First-principles data

Within r²SCAN, Nb1 Re4 (space group I4/mmm, #139) is found to have a volume of 15.4 Å³/atom. ε-Fe (biaxially strained by +1.5% in the (11-20) plane, cell otherwise fixed) was studied in r²SCAN, where its lowest optical phonon at the zone centre (negative if imaginary) equals 232.7 cm⁻¹.